Formula, Method, Remark, Thermochemical threshold energy at 0 K [eV]
reaction TiHCl₃(g) + e⁻ → TiCl₃(g) + H⁻(g), PBE0-D3(BJ)//ωB97X-D3(BJ), not checked against measurements, 1.41
gas-phase dissociative ionization e⁻ + Ta(NtBu)(NMe2) → Ta(NMe2)⁺ + NtBu + 2 e⁻, PBE0-D3(BJ)//ωB97X-D3(BJ), not checked against measurements; a ground state's spin is unsure, 12.15
gas-phase electron-impact dissociative ionization e + RhCl(PF₃) → RhCl⁺ + PF₃ + 2e, PBE0-D3(BJ)//ωB97X-D3(BJ), not checked against measurements; a ground state's spin is unsure, 10.81
gas-phase negative ion formation via e⁻ + SnHCl₃ → SnCl₃⁻ + H, ωB97M-V//ωB97X-D3(BJ), not checked against measurements, -1.15
gas-phase dissociative ionization e⁻ + NiCp → Ni + Cp⁺ + 2 e⁻, B2GP-PLYP-D3(BJ)//ωB97X-D3(BJ), not checked against measurements, 11.07
the gas-phase dissociative electron attachment e⁻ + Ta(OMe)5 → Ta(OMe)4 + OCH3⁻, r²SCAN-D4//ωB97X-D3(BJ), not checked against measurements, 2.89
gas-phase EI fragmentation pathway AsFBr₂ + e⁻ → AsBr₂ + F⁺ + 2e⁻, PBE0-D3(BJ)//ωB97X-D3(BJ), not checked against measurements, 21.72
gas-phase dissociative ionization e⁻ + GeMe3(vinyl) → GeMe2(vinyl)⁺ + CH3 + 2 e⁻, B2GP-PLYP-D3(BJ)//ωB97X-D3(BJ), not checked against measurements, 9.50